Computed values

We ran r2SCAN+rVV10 on BH3 on hydroxylated monoclinic HfO2(-111) with 2.3 terminal and 2.3 bridging OH per nm² (coverage 0.76 per nm², intact) and found that its min. d(H–Hf), adsorbate H to surface Hf is 2.21 Å, its min. d(B–O), adsorbate B to surface O is 1.50 Å and its maximum adsorption-induced B–H bond length change is 0.069 Å.